First-principles data

| formula | case | functional | remark | result |
|---|---|---|---|---|
| H3PO4-assisted Si-Ge hydrolysis step in aqueous etching of SiGe (modeled by the SiH2(GeH3)-GeH3 cluster) | 3 additional explicit waters, etchant concentration 1 mol/L, direct mechanism with no adduct formation, alternative to the lowest-energy path located | r2SCAN-D4/SMD//B3LYP-D4 | this method missed its lab check; ωB97M-V's barriers for Ge and SiGe are far above those from measured etch rates | Gibbs energy barrier at 25 °C (largest rise from the reactants or any minimum reached first) 124.6 kJ/mol |
| amorphous Ta2O5 with 4.7 OH per nm² | bis(ethylcyclopentadienyl)ruthenium adsorbed on a full inhibitor layer of acetylacetone (enol) (bound by Hacac + OH* → C5H7O2* + H2O; 3.1 per nm²), 1.27 nm² cell | optB88-vdW//r2SCAN+rVV10 | not checked against measurements; crowded by its periodic images; one patch of a glass that a learned potential made; the slab has a lower form | molecular adsorption energy (negative if bound) -1.18 eV |
| a free-standing (011) film of 8 cation layers cut from polar orthorhombic (Pca21) HfO2 | polar axis c, with 2 × (F⁻ added on the positive face and O replaced by F on the negative face) per 37 Å² cell | one-shot HSE06 on r2SCAN+rVV10 orbitals and geometries | not checked against measurements; it may have no barrier to the lower form; only metastable; the k-mesh can miss a band edge | ionisation energy (polarization's positive face) 6.97 eV; ionisation energy (polarization's negative face) 6.61 eV; electron affinity (polarization's positive face) 1.74 eV; electron affinity (polarization's negative face) 1.38 eV; calculated band gap (counting any surface states) 5.23 eV |
| RuH2(CO) → RuH2 + CO (gas phase) | - | CCSD(T)//ωB97X-D3(BJ) | not checked against measurements | bond dissociation energy at 0 K 2.52 eV |
| an adlayer of atomic Si on Ru(10-15) | 1.35 nm² cell | rev-vdW-DF2 | - | work function (14.8 per nm²) 4.84 eV; mean Bader charge per adsorbate (14.8 per nm²) 0.26 e |
| rock salt Al0.75Sc0.25N with Hf on 18.8% of the cation sites and compensating vacancies on 6.25% of the cation sites | stress-free, one quasi-random Al24Sc12Hf9N48 cell | r2SCAN+rVV10 | - | effective coordination number of N 5.3; mean bond length of N 2.115 Å |
| sinoite (disilicon dinitride oxide) | N vacancy, net spin moment: 0 μB for charge +3, 1 μB for charge +2 | HISS | the same atoms are lower as another defect; one charge is never the lowest (negative U); one vibration describes it poorly; such barriers missed their lab check, and real ones can be far lower | Marcus capture barrier (electron capture at charge +3) 1.19 eV; classical capture barrier from the configuration-coordinate curves (hole capture at charge +2) 0.16 eV; Marcus capture barrier (hole capture at charge +2) 0.15 eV |
| Mo(HCl)(NH2)Cl adsorbed on Mo/N-terminated β-Mo2N(001) | - | rev-vdW-DF2 | some starts fell apart, so it may be short-lived | N-H bond length within the adsorbate 1.03 Å |
| Σ5 (210)[001] symmetric tilt CSL boundary in L1₂ Al3Sc with Sc substituted by Al | 1 antisite/1.12 nm² | DFT (PBEsol) | not checked against measurements | Rice-Wang change in the work of separation per antisite atom (negative if embrittling) (antisite atom left where the cleavage finds it) -0.06 eV |
| α-arsenic telluride | Na substitutional on As, 4i lattice site, nearest-neighbour shell of 3 Te atoms, mean separation 2.66 Å | r2SCAN+rVV10 | - | distance from the Na atom to its nearest neighbour, Te (charge 0) 3.12 Å; displacement of the Na atom from the lattice site (charge 0) 0.68 Å; distance from the Na atom to its nearest neighbour, Te (charge -2) 3.08 Å; displacement of the Na atom from the lattice site (charge -2) 0.81 Å |
| adlayer of MeCp on Si-terminated ZrSi2(021) (axes c < a < b) | 0.92 nm² surface supercell | rev-vdW-DF2 | - | work function (1.1 per nm²) 4.30 eV; mean Bader charge per adsorbate (1.1 per nm²) -0.64 e; work function (2.2 per nm²) 3.81 eV; mean Bader charge per adsorbate (2.2 per nm²) -0.64 e; work function (3.3 per nm²) 3.85 eV; mean Bader charge per adsorbate (3.3 per nm²) -0.62 e |
| polar orthorhombic HfO2 whose cation sites are 6.25% Gd and 3.12% Si, with 1.56% of the O sites vacant to compensate | no applied stress, one quasirandom Hf29Gd2SiO63 supercell, single-domain homogeneous reversal by way of the T phase (P4_2/nmc) | r2SCAN+rVV10 | not checked against measurements | switching barrier 55.0 meV per formula unit; energy of the reversed state relative to the start, with the dopants left in place 36.7 meV per formula unit; spontaneous polarization (half the charge switched along c) 45.2 μC/cm² |
| hexagonal gallium nitride | interstitial Ti atom, charge +1, spin 3/2, about C3v symmetry, nucleus: Ti with 6 N at 2.18 to 2.38 Å and 6 Ga at 2.34 to 2.56 Å, part of the defect and with the most spin | PBEsol on HSE06 geometries | not checked against measurements; the ground state is unsure | quadrupole coupling eQVzz/h of ⁴⁷Ti 11.7 MHz |
| gas-phase dissociative ionization e⁻ + WO(OMe)2 → WO(OMe)⁺ + OCH3 + 2 e⁻ | - | r2SCAN-D4//ωB97X-D3(BJ) | not checked against measurements; a ground state's spin is unsure | thermochemical threshold energy at 0 K 12.31 eV |
| Si(100)-(2×1) with one OH and one H on each dimer, all OH on the same side of the dimer row | etch step (*Si)2(*SiH)Si(OH) + HF(g) → (*Si)2(*SiH)SiF + H2O(g) (HF replacing OH), surface unit cell of 1.18 nm² | r2SCAN+rVV10 | not checked against measurements | adsorption energy before reaction (negative if bound) -0.73 eV; reaction energy (from the separated reactants to the separated products) -0.35 eV; reaction energy (from the separated reactants to the adsorbed products, before desorption) -0.78 eV; desorption energy of the gaseous product 0.43 eV |
| B1 magnesium oxide | interstitial N atom | r2SCAN meta-GGA | - | Bader charge of the N atom (defect charge +3) 0.28 e; Bader charge of the N atom (defect charge +1) -0.34 e; Bader charge of the N atom (defect charge 0) -0.83 e; Bader charge of the N atom (defect charge -1) -1.40 e |
| α-cristobalite SiO2(101) with 4.9 Q³ silanols/nm² | surface O atom (bonded to H and Si, and to Al of the adsorbate; 0.1 Å above the adsorbate-free surface's top heavy atom) beside intact adsorbed AlCl, coverage 0.61 × 10¹⁴ cm⁻² | PBEsol ΔSCF on r2SCAN+rVV10 geometries | its lab check passed, but had no case like this; at best metastable, as a reacted form is lower | core-level O 1s binding energy (from the vacuum level of the adsorbate-free surface, calibrated to one measured line) 539.25 eV; core-level O 1s binding-energy shift (relative to the substrate's own line) 1.31 eV |
| surface reaction CH2CH2I_ads → CH2CHI_ads + H_ads on single-crystal Ir(111) | - | harmonic transition-state theory on r2SCAN+rVV10//rev-vdW-DF2 | the same calculation in rev-vdW-DF2 missed its lab check on barriers | log10 of the forward rate constant in s⁻¹ (200 °C) 1.5; log10 of the forward rate constant in s⁻¹ (300 °C) 3.6; log10 of the forward rate constant in s⁻¹ (400 °C) 5.1; log10 of the backward rate constant in s⁻¹ (300 °C, per site at unit coverages) 2.6 |
| gas-phase dissociative ionization e⁻ + Ge(vinyl)4 → Ge(vinyl)3⁺ + C2H3 + 2 e⁻ | - | B2GP-PLYP-D3(BJ)//ωB97X-D3(BJ) | not checked against measurements | thermochemical threshold energy at 0 K 9.72 eV |
| bixbyite indium oxide | N substitutional on O adjacent to an interstitial H atom, charge +1, spin 1/2, about C1 symmetry, nucleus: In with 5 O at 2.15 to 2.23 Å and 1 N at 2.19 Å, 2.19 Å from the atom with the most spin | PBEsol on HSE06 geometries | this charge is never the stable one; the sign means little, as η is near 1 | quadrupole coupling eQVzz/h of ¹¹⁵In 119 MHz |
| reaction Al(hfac)Cl2* → AlCl2* + hfac* on Al-terminated θ-CuAl2(001) | hfac: hexafluoroacetylacetonate | harmonic transition-state theory on RPBE//rev-vdW-DF2 | the surface itself rearranges; DFT didn't follow the whole path | log10 of the backward rate constant in s⁻¹ (300 °C, per site at unit coverages) 5.7 |
| SiCl2F2/CoSi2(111) (Si-terminated) | - | rev-vdW-DF2 | this method missed its lab check on binding energies | harmonic free energy of adsorption at 10 Pa (200 °C) 0.89 eV; harmonic free energy of adsorption at 10 Pa (300 °C) 1.12 eV; harmonic free energy of adsorption at 10 Pa (400 °C) 1.35 eV |
| aqueous cleavage of the Hf-O bond of Hf(OH)3-OTi(OH)3 (a cluster model of doped or mixed HfO2) by OH⁻ | microsolvated by 3 additional H2O, c(etchant) = 1 mol/L, bond hydrolysis | r2SCAN-D4/SMD//B3LYP-D4 | this method missed its lab check; the change with temperature is unreliable; the metal has fewer neighbors than in many solids, so may react far more easily than its film; the metal may hold too few waters; ωB97M-V's barriers on metals are below measured ones; forms with a further bridge, which can be much lower, were left out | log10 of the Eyring rate per bond in s⁻¹ (80 °C, 1 mol/L of etchant) 3.1 |
| Cl-covered Si0.75Ge0.25(001)-2×1, strained to the lattice of Si (−1.0%) | reaction GeH4(g) + Cl* → H* + GeH3Cl(g) (exchange with a surface group; the two bonds swap partners) at a surface Si atom, 2.36 nm² cell | transition-state theory on ωB97M-V//r2SCAN+rVV10 | not checked against measurements; one random arrangement of the alloy | log10 of the rate of crossing the barrier in s⁻¹ (from the gas at 1 Torr, per free site, 400 °C) -8.7; log10 of the rate of crossing the barrier in s⁻¹ (from the gas at 1 Torr, per free site, 600 °C) -5.9; log10 of the rate of crossing the barrier in s⁻¹ (from the gas at 1 Torr, per free site, 800 °C) -4.2; log10 of the rate of crossing the barrier in s⁻¹ (from the gas at 1 Torr, per free site, 1000 °C) -2.9 |